crystal	space group	method	r2SCAN superconducting critical temperature from the anisotropic Eliashberg equations with any spin–orbit coupling (SOC) correction applied [K]
Sc3ZrN3	I-43m	anisotropic Eliashberg theory in r²SCAN	0.0